With DFT-r2SCAN, we obtain for VSiO3 (space group C2/c) a crystal density of 4.05 g/cm^3, a ΔE vs. competing phases of 35 meV atom⁻¹ and a cohesive energy of 6.28 eV atom⁻¹.

Calculations on Ga2Gd4O9 (space group P2_1/c) with DFT-HSE06 yield a computed band gap E_g of 5.22 eV.